one Pt interstitial in carbon-doped oxide (SiCOH) with one in four bridges being CH2, total cell charge +2, mean over cells of the lowest-energy site | DFT-r2SCAN (remark: this method missed its lab check; the glass is a bond-switching model) | distance between Pt and the closest atom: 1.96 Å